DFT results

| formula | symmetry | system | functional | remark | result |
|---|---|---|---|---|---|
| diamond cubic Si | Fd-3m | Au on Si's site, in its lowest form at each charge | HSE06 | the spin is unsure; it may have changed its form | transition level above the valence band top at -1% strain under uniaxial stress along [110] in the most favourable orientation (+1/0) 0.226 eV |
| zinc-blende Si₀.₅Ge₀.₅ | - | Mn_Si, ordered alloy, ground-state structure in each charge state | HSE06 | it may have changed its form; not checked against measurements | transition level above the valence band top at -1% strain under uniaxial stress along [110] in the most favourable orientation (0/-1) 0.280 eV |